{"compound": "an O vacancy with 2 N in place of 2 O beside it near the interface of amorphous SiO2 on amorphous InGaZnO4 (model 2)", "system": "2.3 Å into the amorphous InGaZnO4 from interface 1", "method": "DFT (r2SCAN)", "remark": "one site in one model; a metastable level in HSE06; the glass itself may hold the carrier; the defect moves or rebonds away from this site; includes a wider rearrangement of the stack; the same calculation in HSE06 missed its lab check", "transition level above valence band of amorphous InGaZnO4 (+1/0) [eV]": 0.75}
{"compound": "sinoite (disilicon dinitride oxide)", "system": "(V_Si–O_N) defect complex, charge 0, spin 1/2, about C1 symmetry, nucleus: Si with 2 O at 1.66 to 1.78 Å and 3 N at 1.81 to 1.94 Å, part of the defect, 1.93 Å from the atom with the most spin", "method": "r²SCAN on HSE06 geometries", "net spin on the atom (in its Voronoi cell) [electrons]": -0.003}
{"compound": "monoclinic (P21/c) ZrO2 with Gd on 6.25% of the cation sites and compensating vacancies on 1.56% of the O sites", "system": "clamped to the polar phase's (001) plane at -3% biaxial strain, in its own lowest orientation, one quasi-random Zr30Gd2O63 cell", "method": "r²SCAN+rVV10", "remark": "the monoclinic phase is strongly distorted", "effective coordination number of Gd": 6.6, "mean bond length of Gd [Å]": 2.278, "effective coordination number of Zr": 6.4, "mean bond length of Zr [Å]": 2.110, "effective coordination number of O": 3.3, "mean bond length of O [Å]": 2.118}
{"compound": "a single Ru adatom on Cu(100) with a quarter monolayer of S", "method": "transition-state theory on PBEsol with r²SCAN+rVV10's prefactor", "remark": "not checked against measurements; functionals disagree on its spin; the added element's arrangement is assumed", "rate per path of hopping in the easiest direction (25 °C) [s⁻¹]": 2e-14, "rate per path of hopping in the easiest direction (100 °C) [s⁻¹]": 4.1e-09, "rate per path of hopping in the easiest direction (250 °C) [s⁻¹]": 0.0047, "rate per path of hopping in the easiest direction (400 °C) [s⁻¹]": 11}
{"compound": "gas-phase reaction SeCl(SMe) → SeCl + SMe", "method": "a collision-limit estimate on CCSD(T)//PBE0-D3(BJ)", "remark": "not checked against measurements", "log10 of an upper bound on the high-pressure rate constant in s⁻¹ (200 °C)": -8.6, "log10 of an upper bound on the high-pressure rate constant in s⁻¹ (300 °C)": -4.1, "log10 of an upper bound on the high-pressure rate constant in s⁻¹ (400 °C)": -0.9}
{"compound": "clean Si-Co-Si trilayer-terminated CoSi2(111)", "system": "C atom (bonded to 3 H and C; C-C 1.52 Å) of intact adsorbed acetylacetone (enol), adsorbate coverage of 0.91 per nm²", "method": "r²SCAN on r²SCAN+rVV10 geometries", "Bader charge of C (ground state) [e]": -0.01, "Bader charge of C (with the core hole, counting its charge) [e]": -1.12, "adsorbate's gain of Bader electrons with the core hole (which overstates the charge transfer)": 0.53}
{"compound": "polar Pca2_1 Hf0.5Zr0.5O2(001) slab between the (110) faces of two tungsten electrodes shorted together", "system": "film: ordered alloy of 8 cation planes, electrodes: bcc W strained to the film, interfaces: abrupt, single domain, P reference: cubic fluorite, added H at top interface: 1/2 per outermost cation, P direction: away from top interface", "method": "r²SCAN+rVV10", "remark": "the same calculation in HSE06 missed its lab check", "electron barrier (interface that the polarization points away from) [eV]": 1.84, "electron barrier (interface that the polarization points toward) [eV]": 1.91, "hole barrier (interface that the polarization points away from) [eV]": 2.78, "hole barrier (interface that the polarization points toward) [eV]": 2.70}
{"compound": "non-crystalline In–Ga–Zn oxide with [In]:[Ga]:[Zn] = 2:1:3", "system": "O atom (bonded to 1 In, 1 Ga and 1 Zn; 2.65 Å from the defect) at an O vacancy (charge +2; the missing O was bonded to 1 In, 1 Ga and 2 Zn; nearest metals Zn at 2.1 Å, Zn at 2.2 Å, In at 2.4 Å, Ga at 2.5 Å and In at 3.0 Å)", "method": "HSE06 on r²SCAN geometries", "remark": "such values missed their lab check; a learned potential made the glass", "quadrupole coupling C_Q of ¹⁷O [MHz]": 6.71}